With LDA, we obtain for the Hf-Ru-Cu compound Hf₃Ru₂Cu (#123) a near-Fermi-level density of states (DOS, window half-width ≈ 0.2 eV) of 0.529 states/eV per atom.